First-principles data

| Crystal | Symmetry | Case | Method | Remark | Surface energy [J/m²] |
|---|---|---|---|---|---|
| Mg2TlSn2As5 | P1 | (010) surface | r2SCAN+rVV10 | - | 0.71 |
| TaMo5N9 | Cm | (100) surface | r2SCAN | - | 2.21 |
| ScHf8TiN12 | C2/m | (132) surface | r2SCAN | - | 1.39 |
| Ba2CuGaS4(211) slab | I-4, tetragonal | - | r2SCAN | perhaps lowered by a distortion | 0.46 |
| La4Pt6O19 | Pn-3 | (100) surface | r2SCAN | - | 1.16 |
| CuGa5O8 | F-43m | (311) surface | r2SCAN | - | 0.99 |
| Sb8Te(001) slab | C2/m, monoclinic | - | r2SCAN+rVV10 | - | 0.20 |
| CdAlSbS | R3m | (11-20) surface | r2SCAN+rVV10 | - | 0.59 |
| GaI3In(11-1) slab | P2_1/c, monoclinic | - | r2SCAN+rVV10 | perhaps lowered by a distortion | 0.21 |
| Au3OsPd8Sn12(001) slab | P2/m, monoclinic | - | r2SCAN | - | 0.93 |
| CeHf2O6(211) slab | Pbcn, orthorhombic | - | r2SCAN | perhaps lowered by a distortion | 1.28 |
| N10NaSc7Zr2(0001) slab | R3m, rhombohedral | - | LDA | - | 1.18 |